Computed values

DFT-PBEsol predicts that In2PSb (R3m) (at 3 GPa) has a DOS near E_F (about ±0.2 eV) of 0.044 states/eV per atom.
DFT (r2SCAN) predicts that FePtPdNi₅ (P4/mmm) has a DOS near E_F (about ±0.2 eV) of 0.857 states/eV per atom, a spin polarization ratio near the Fermi energy of -61.40 % and a maximum local spin moment of 3.190 μ_B.
BEEF-vdW predicts that IrCu₈ (I4/mmm) has a DOS near E_F (about ±0.2 eV) of 0.448 states/eV per atom.
r²SCAN+rVV10 gives Au2Cd3 (P-3m1) a DOS near E_F (about ±0.2 eV) of 0.323 states/eV per atom.
hybrid DFT (HSE06) predicts that MnCo2Sn4 (R-3m) has a DOS near E_F (about ±0.2 eV) of 0.221 states/eV per atom.
WC gives Hf₂Mo (Cmcm) a DOS near E_F (about ±0.2 eV) of 1.119 states/eV per atom.
N12 predicts that stannite Cu2MnSnSe4 (I-42m) has a DOS near E_F (about ±0.2 eV) of 0.244 states/eV per atom, a spin polarization ratio near the Fermi energy of 19.96 % and a maximum local spin moment of 3.889 μ_B.
DFT (r2SCAN) gives Ti₂CuGe (P4/mmm) a DOS near E_F (about ±0.2 eV) of 0.914 states/eV per atom and a mean Fermi velocity ⟨v_F⟩ of 2.654 10⁵ m/s.